bare (0001) face of ruthenium, (cyclopentadienyl)trimethoxohafnium adsorbed on a full inhibitor layer of (dimethylamino)trimethylsilane (bound by SiMe3(NMe2) → SiC5H14N* + ½ H2; 1.9 per nm²), 1.57 nm² cell; rev-vdW-DF2//r2SCAN+rVV10 (remark: not checked against measurements); molecular adsorption energy, E(surface + molecule) − E(surface) − E(molecule) -0.21 eV